First-principles data

| crystal | space group | functional | theoretical band gap with SOC [eV] |
|---|---|---|---|
| IrPd3Zn4 | P4/mmm | r²SCAN | 0.00 |